First-principles data

formula, space group, system, theory, remark, computed electronic band gap [eV]
ZnYMgCa(110) slab, P4mm, 10.1 Å film, HSE, -, 0.00
Sc5RhGa4, P4/mmm, "(110) surface, 9.3 Å film", HSE, -, 0.00
RuTi3(110) slab, P4/mmm, 8.6 Å film, GGA-PBEsol, -, 0.00
Al3ZnNi4, P4/mmm, -, r²SCAN, -, 0.00
La2Pd6P, R-3m, "(0001) surface, 17.0 Å film", HISS, -, 0.00
Sc4SiTe3, I4/mmm, -, HSE, -, 0.00
TiSiC2(100) slab, P-4m2, 4.8 Å film, GGA-PBEsol, -, 0.00
Hf3Zr3FeSn2, P-62m, -, r2SCAN+rVV10, -, 0.00
Al6Cu2RuW(010) slab, Amm2, 8.5 Å film, r2SCAN+SOC, -, 0.00
HfCa2O4(100) slab, Pbam, 5.7 Å film, HISS, -, 3.59
InRh2Nb2Sb, I-42d, -, sX-LDA, -, 0.57
CrNiP, Pnma, -, r²SCAN, not the ground state, 0.00
Al2EuGe2(11-20) slab, P-3m1, 6.3 Å film, HSE, -, 0.00
GaRhSr(100) slab, P4/nmm, 13.1 Å film, HSE, -, 0.00
NbWPd2Si2, P21/m, "(010) surface, 5.5 Å film", HSE, -, 0.00
Nb2Te3(100) slab, C2/m, 18.6 Å film, HSE12, -, 0.00
ScGaN2, C2/m, "(010) surface, 6.2 Å film", HSE, "doubtful: the cells may differ in a second way, such as a distortion that only some of them made, so their differences needn't come from the stated change", 1.80
CuAuPd4(110) slab, P4/mmm, 11.7 Å film, HSE, -, 0.00
HfPdNiAl, P-3m1, -, HSE, -, 0.00
NiTi3, Cmcm, -, HSE, -, 0.00
Al3CuPt(11-20) slab, P3m1, 6.3 Å film, GGA-PBEsol, -, 0.00
Al4Cu5(110) slab, I4/mmm, 11.1 Å film, HISS, -, 0.00
FeNi3(11-20) slab, R-3m, 3.7 Å film, HSE, -, 0.00
PdMo2Hf3(010) slab, Cmmm, 6.9 Å film, HISS, -, 0.00